When a neutral Fe vacancy in Fe5Pt6Ge (Immm) is calculated with DFT (r2SCAN), the change in net spin moment caused by a single vacancy is -2.85 μ_B.
We ran DFT (r2SCAN) on the (221) face of CsCl-type HfCo and found that its electron work function is 3.55 eV.
We ran r2SCAN+rVV10 on KTl3Se2 (C2/m) and found that its ρ_calc is 7.03 g/cm³, its E_compound − E_competing phases is 22 meV per atom and its cohesive energy (E_coh) is 2.86 eV atom⁻¹.
We ran r2SCAN+U on Na2Ni3O5 (P-1) and found that its elastic shear modulus is 91 GPa and its modulus of elasticity is 225 GPa.
When BaZnGa3 (I4mm) (element: Zn) is calculated with DFT (r2SCAN), the average zinc binding energy is 1.09 eV, the average voltage for full Zn extraction is 0.54 V, the volume expansion on Zn insertion, relative to the empty host is 5.1 % and the ΔE vs. competing phases (all Zn extracted) is 247 meV per atom.
When SrTmF5 (C2/c) is calculated with DFT (r2SCAN), the atomic volume is 13.2 A^3/atom.
We ran the study of doping limits (r2SCAN, against HSE06's band edges) on ordered Ga0.5Al0.5P (P-4m2) and found that its depth of the n-type pinning level below the bottom of the conduction band is -0.50 eV and its p-type Fermi-level pinning energy above the valence-band maximum is -0.26 eV.
When Ag2GaAlSe4 (I-4) (shells: Ag 4d Se 4p) is calculated with PBEsol-1/2 on Ag 4d and Se 4p, the difference between the direct and fundamental band gaps (PBEsol-1/2 on Ag 4d and Se 4p) is 0.00 eV.
When ScTa5C5 (Cm) is calculated with DFT (r2SCAN), the atomic volume is 12.2 A^3/atom.
When LiLa(CN2)2 (P21/m) is calculated with DFT (r2SCAN), the net spin moment is 0.00 Bohr magnetons per atom.
We ran DFT (r2SCAN) on Sr5Pb3 (I4/mcm) (temperature: 300, doping: 20) and found that its Fermi surface complexity factor at room temperature for an electron concentration of 10²⁰ cm⁻³ is 2.3, its p-type Nv*K* at room temperature and a carrier density of 10²⁰ cm⁻³ is 1.6 and its two-signed Seebeck coefficient S (T = 300 K) is 2 μV/K.
We ran DD-r2SCANH with spin-orbit coupling on Al10Ge2O19 (Pm) and found that its difference between the lowest direct and fundamental band gaps (E_dir − Eg) in DD-r2SCANH is 0.00 eV.